| crystal | space group | system | functional | remark | surface energy [J/m2] |
|---|---|---|---|---|---|
| Mn4Co3 | R-3 | (14-50) surface | r²SCAN | - | 2.35 |
| Ni₉Mg₂La | R3̄m, no. 166 | (101̄7) facet | r²SCAN | - | 1.89 |
| Al₃IrZr₂ | P6₃/mmc, no. 194 | (213̄0) facet | r²SCAN | - | 1.88 |
| Zn₂Co₃Ge₂ | R3̄m, no. 166 | (0001) facet | r²SCAN | - | 1.42 |
| SrTeO4 | I41/a | (001) surface | r²SCAN | - | 0.57 |
| Cu6CrO8 | Fm-3m | (111) surface | r²SCAN | - | 0.84 |
| HgSbAs | I2₁2₁2₁, no. 24 | (101) facet | r2SCAN+rVV10 | - | 0.45 |
| CaNiC2 | Amm2 | (102) surface, no spin | r²SCAN | - | 1.18 |
| Mo₂V₃B₆ | Cmmm, no. 65 | (111) facet | r²SCAN | - | 3.00 |
| Co2MnSi | Imm2 | (112) surface | r²SCAN | - | 1.94 |
| BeGaPSe | R3m | (01-15) surface | r²SCAN | may be polar | 1.01 |
| Al4SiC4 | P63mc | (0001) surface | r²SCAN | - | 1.14 |